NiSi (MnP-type), (110) twin boundary, Sn on Si site, substitutional at a Si site 1.0 Å from the GB plane, one solute per 0.68 nm²
functional: r²SCAN
remark: not checked against measurements
impurity segregation energy with respect to a substitutional lattice site in bulk NiSi (negative if bound): 0.43 eV